Simulation summary

Task: estimate the r2SCAN+U result for Th2S3-type titanium(III) oxide.
Answer: avg. on-site spring constant k of Ti 269 N/m and avg. on-site spring constant k of O 217 N/m

Task: estimate the r2SCAN meta-GGA result for CuRu2O6 [P4_2/mnm].
Answer: avg. on-site spring constant k of Cu 190 N/m, avg. on-site spring constant k of Ru 475 N/m and avg. on-site spring constant k of O 210 N/m

Q: What does r2SCAN+rVV10 give for dicesium disulfide [Immm]?
A: The avg. on-site spring constant k of Cs is 32 N/m and the avg. on-site spring constant k of S is 99 N/m.

Task: estimate the r2SCAN+rVV10 result for lithium triflate [P2_1/c].
Answer: avg. on-site spring constant k of Li 76 N/m, avg. on-site spring constant k of C 770 N/m, avg. on-site spring constant k of S 1283 N/m, avg. on-site spring constant k of O 400 N/m and avg. on-site spring constant k of F 282 N/m

Q: What does r2SCAN+U+rVV10 give for CrF4 [C2/c]?
A: The avg. on-site spring constant k of Cr is 596 N/m and the avg. on-site spring constant k of F is 178 N/m.

Task: estimate the r2SCAN+U result for Fe2TiO4 [C2/c].
Answer: avg. on-site spring constant k of Fe 153 N/m, avg. on-site spring constant k of Ti 303 N/m and avg. on-site spring constant k of O 187 N/m

Q: What does r2SCAN meta-GGA give for LaZnAl11O19 [P6_3mc]?
A: The avg. on-site spring constant k of La is 155 N/m, the avg. on-site spring constant k of Zn is 227 N/m, the avg. on-site spring constant k of Al is 360 N/m and the avg. on-site spring constant k of O is 289 N/m.

Q: What does r2SCAN+U give for TiTa2O6 [P4_2/mnm]?
A: The avg. on-site spring constant k of Ti is 195 N/m, the avg. on-site spring constant k of Ta is 407 N/m and the avg. on-site spring constant k of O is 207 N/m.

Q: What does r2SCAN meta-GGA give for diiron arsenide [P4/nmm]?
A: The avg. on-site spring constant k of Fe is 118 N/m and the avg. on-site spring constant k of As is 129 N/m.

Task: estimate the r2SCAN+rVV10 result for CePdBi [F-43m].
Answer: avg. on-site spring constant k of Ce 116 N/m, avg. on-site spring constant k of Pd 62 N/m and avg. on-site spring constant k of Bi 105 N/m

Task: estimate the r2SCAN+rVV10 result for AuF [P21/m].
Answer: avg. on-site spring constant k of Au 266 N/m and avg. on-site spring constant k of F 103 N/m

Q: What does r2SCAN+rVV10 give for PtP2S6 [C2]?
A: The avg. on-site spring constant k of Pt is 286 N/m, the avg. on-site spring constant k of P is 380 N/m and the avg. on-site spring constant k of S is 169 N/m.

Task: estimate the r2SCAN+rVV10 result for BaCaMgAs2 [Cmc2_1].
Answer: avg. on-site spring constant k of Ba 60 N/m, avg. on-site spring constant k of Ca 79 N/m, avg. on-site spring constant k of Mg 88 N/m and avg. on-site spring constant k of As 90 N/m

Q: What does r2SCAN meta-GGA give for Y2ZrO5 [Pnma]?
A: The avg. on-site spring constant k of Y is 235 N/m, the avg. on-site spring constant k of Zr is 359 N/m and the avg. on-site spring constant k of O is 184 N/m.

Q: What does r2SCAN meta-GGA give for CaZnSi2N4 [I-4]?
A: The avg. on-site spring constant k of Ca is 184 N/m, the avg. on-site spring constant k of Zn is 105 N/m, the avg. on-site spring constant k of Si is 540 N/m and the avg. on-site spring constant k of N is 345 N/m.

Task: estimate the r2SCAN meta-GGA result for Ca3Al2Ge3O12 [Ia-3d].
Answer: avg. on-site spring constant k of Ca 160 N/m, avg. on-site spring constant k of Al 275 N/m, avg. on-site spring constant k of Ge 582 N/m and avg. on-site spring constant k of O 259 N/m